Calculated properties

hybrid DFT (HSE06) predicts that CaB2SiO6 in R-3 has a computed band gap of 7.85 eV.

DFT-PBEsol gives Cu2GaBTe4 in I-4 (remark: doubtful) a mean electronic dielectric constant ε_∞ of 13.20 and a static refractive index n(0) averaged over directions of 3.633.

r²SCAN+rVV10 predicts that TiCoSi in P4/nmm (at 5 GPa) has a density of states N(E) averaged over approximately E_F ± 0.2 eV of 0.725 states/eV per atom.

hybrid DFT (HSE06) predicts that c-Zr3N4 in I-43d has a formation energy from the elements of -1.63 eV per atom.

MACE-MPA-0 (machine-learned potential) predicts that Na3BiSe4 in I-42m has an elastic stiffness coefficient c44 of 5.27 GPa, a Voigt-Reuss-Hill Poisson ratio ν_VRH of 0.410, a polycrystalline longitudinal elastic wave velocity v_l of 2.686 km s⁻¹, a transverse wave speed c_T in a polycrystalline solid of 1.048 km s⁻¹ and a Debye temperature derived from elastic moduli of 109.2 K.

PBEsol+DMFT predicts that ScMnAu4 in P4/mmm has a long-time d-shell moment in the paramagnet (maximum over sites) of 3.846 μ_B and a largest unscreened (instantaneous) d-shell local moment of 3.936 μ_B.

DFT (r2SCAN) gives YRhGe3 in I4mm a volume per atom of 18.9 Å³ per atom.

SCAN gives InAuNiSn in P3m1 a formation energy from the elements of -0.27 eV per atom.

DFT (r2SCAN) predicts that SrHN in Pnma (remark: without LO-TO splitting) has a highest phonon wavenumber at q = 0 (without LO–TO splitting) of 3325 cm^-1.

CHGNet 0.3.0 (machine-learned potential) gives WPt3 in Pm-3m a volume per atom of 15.6 Å³ per atom.

PET-OMAD-S (machine-learned potential) gives Ga3AlP2Sb2 in Cmm2 a volume per atom of 24.1 Å³ per atom.

GAM predicts that In3Al2P2Sb3 in R3m (-3% biaxial strain in the (0001) plane) has a volume per atom of 29.0 Å³ per atom.

revTPSS gives LaPbSbO6 in P312 (remark: doubtful: it includes the strain energy of another functional's geometry) a formation energy from the elements of -1.88 eV per atom.

HSEsol gives Ba4Zn3AgGe4 in I-42m a volume per atom of 26.1 Å³ per atom.

hybrid DFT (HSE06) gives Y3AuCu2 in P4/mmm a computed band gap of 0.00 eV.

hybrid DFT (HSE06) predicts that Ba4Se3Te in I4/mmm (uniaxial [110] strain of +0.5%) has a computed E_g (direct) of 2.642 eV.